DFT results

Calculations on SrPbPBr in Pmm2, orthorhombic with r2SCAN meta-GGA yield a directionally averaged hole effective mass (harmonic mean) of 1.100 m_e.